Compound, Space group, System, Theory, Remark, Result, experiment
Se7Y2Zr2, C2/m, -, MACE-MPA-0 (machine-learned potential), without LO-TO splitting, highest-frequency Γ mode without LO–TO splitting 230 cm^-1, -
AlCo3NiTa, R3m, -, DFT-PBEsol, -, "volumetric mass density 10.29 g/cm^3; mean nearest-neighbour (NN) spacing 2.447 Å; a-axis length 4.674 Å; lattice parameter c 11.34 Å; ⟨dNN⟩ (Ni site, 6-fold coordination) 2.323 Å", -
tetradymite-type Bi2Te2Se, R-3m, -, DFT (LDA), -, calculated bandgap 0.00 eV, band gap = 0.3 eV (n-type)
kyanite (Al2SiO5), P-1, -1.5% uniaxial strain along [010], rigid-ion Morse (force field), -, "strain energy 1.988 meV/atom; uniaxial stress (+ tensile, − compressive) -4.660 GPa", -